DFT results

HSE06 with spin-orbit coupling where it matters, at 300 K predicts that AgBeAlTe3 (Cc) (carriers: holes) has a m*_DOS,h (HSE06) of 0.52 m0.
r2SCAN gives Y2Bi12SnRuO24 (R-3) an average volume per atom of 16.8 Å³ per atom.
r²SCAN+rVV10 predicts that HgTiO3 (R3c) has a ΔHf of -2.16 eV per atom.
r2SCAN gives the ThCu4Cd(110) surface (F-43m) a work function of 4.15 eV.
RPBE gives the tribarium silicate(100) surface (I4/mcm) (remark: on (100), next to Ba and O) a dissociative adsorption barrier of gas-phase H2 (RPBE) of 0.23 eV, an ETS for H2 dissociation in RPBE of 0.23 eV and a dissociative chemisorption energy of H2 with fragments on neighbouring sites at the RPBE level of -0.06 eV.
r2SCAN gives the (001) surface of Rh2AlGe (P4/mmm) a work function of 4.61 eV.
r²SCAN0 predicts that Mg15BeO16 (P4_2/mmc) has an average volume per atom of 9.2 Å³ per atom.
r2SCAN gives FeSb2 (I4/mcm) a shear modulus of 28 GPa and a tensile modulus of 76 GPa.
r2SCAN gives TaNbBC (Cmcm) an average volume per atom of 11.4 Å³ per atom.
BEEF-vdW gives interstitial H in Au2InAl2Sn (P-4m2) (remark: in a cell of 12 atoms) a H–host binding energy for a single guest atom of -1.03 eV and a volume change on inserting one H atom of 10.3 Å^3.
r2SCAN predicts that the Mg11Zn4TiS16(001) surface (P1) has a surface energy of 0.60 J m-2.
r²SCAN+rVV10 gives ordered Sn0.5Ge0.5 (F-43m) a density of 5.59 g/cm3, an energy relative to the most stable decomposition products of 29 meV per atom, an atomisation energy per atom of 3.73 eV per atom and a total DOS at the Fermi energy of 0.00 per eV per atom.
r2SCAN gives CaCu2Ga2 (I4/mmm) an average volume per atom of 17.6 Å³ per atom.
HSE06 predicts that RbBaCuSnSe4 (I-4) has a ΔHf of -1.06 eV per atom.
a learned potential, on slabs that it relaxed and DFT didn't gives Ta8SbSe (P4) a ⟨γ⟩_Wulff (MLIP-relaxed slabs, not DFT-relaxed) of 1.18 J m-2, an area fraction of the dominant facet family in the Wulff shape (MLIP-relaxed slabs, no DFT relaxation) of 64 %, an equilibrium morphology flatness from MLFF-optimised slabs without DFT re-optimisation of 3.33, a Wulff shape elongation (MLIP-relaxed slabs, no DFT relaxation) of 1 and a sphericity of the equilibrium crystal shape from slabs relaxed with a machine-learning potential rather than DFT of 0.71.
HSE06 gives P3O6N (P-62c) a calculated smallest direct band-gap energy Eg,dir of 6.27 eV.
r²SCAN+rVV10 predicts that LaScSe3 (Pnma) has an average volume per atom of 25.6 Å³ per atom.
r2SCAN gives Y2CdGa3Ge (Cmmm) a magnetic moment per atom of 0.00 μB/atom.
r2SCAN gives Ti2WRu5B2 (P4/mbm) a magnetic moment per atom of 0.00 μB/atom.
r2SCAN gives the La16YIr15O48(110) surface (P-1) (remark: may be polar) a surface energy of 1.49 J m-2.
r²SCAN+rVV10 predicts that ordered SnSe0.5S0.5 (Pmc2_1) has a ΔHf of -0.49 eV per atom.
r2SCAN predicts that ZrOsTe (F-43m) has an average volume per atom of 21.1 Å³ per atom.
r2SCAN predicts that the SrCa5Cd2O8(101) surface (Cmmm) has an ionization potential (IP) of 4.05 eV.
r2SCAN gives Ho2Te4O11 (C2/c) a ΔHf of -2.01 eV per atom.